Computed values

Pb4CdF10 in R-3m / r²SCAN / electron mass m* in the basal (ab) plane 0.89 m₀